DFT results

With r²SCAN+rVV10, we obtain for Rb₂ZnSnTe₄ [I4̄2m, No. 121] a net magnetic moment μ of 0.00 μ_B/atom.
Calculations on BaLu₂O₄ [Fd3̄m, No. 227] with DFT-LDA yield a ΔH_f of -3.58 eV atom⁻¹.
With r2SCAN meta-GGA, we obtain for LiCaRu₄P₄ [Cmmm, No. 65] a theoretical VBM–CBM gap of 0.00 eV.
With r²SCAN with spin-orbit coupling, we obtain for Mg₂PoTe [I4̄2d, No. 122] a r²SCAN spin-splitting energy ΔE at the VBM of 0.000 meV, a Rashba parameter at the VBM (r2SCAN) of 0.00 eV Å, a spin splitting at the bottom of the conduction band with the r2SCAN meta-GGA of 0.000 meV, a r2SCAN Rashba coefficient α_R at the CBM of 0.00 eV Å and a valley splitting at the valence band maximum (r2SCAN) of 0.000 meV.